Calculated properties

Calculations on a metal with a share of the trapped electrons at interstitial H (charge -1; with two electrons trapped on metals) in InGaZnO4 with an amorphous structure with HSE06 ΔSCF on r2SCAN geometries (remark: not checked against measurements; a learned potential made the glass; without the cell's charged background, about 0.2 eV higher per unit of positive charge; some sites may ionize in a larger cell; some sites aren't minima in HSE06; most sites include a lasting rearrangement of the glass; most sites are probably less stable than at charge +1) yield a mean In 3d core-level binding-energy shift over the 14 sites bonded to 5 O (relative to the In mean in the defect-free film) of -0.56 eV, a Zn 2p XPS binding-energy shift from the element's average in the defect-free film (mean over 23 Zn-occupied sites) of -0.20 eV, a Zn 2p XPS binding-energy shift from the element's average in the defect-free film (lowest of 23 sites occupied by Zn) of -1.06 eV, an E_b(Zn 2p, highest of 23 Zn sites) − E_b(Zn 2p, defect-free film mean) of 0.26 eV, a mean Zn 2p core-level binding-energy shift over the 19 sites bonded to 3 O (relative to the Zn mean in the defect-free film) of -0.25 eV and a mean Zn 2p core-level binding-energy shift over the 3 sites bonded to 4 O (relative to the Zn mean in the defect-free film) of -0.03 eV.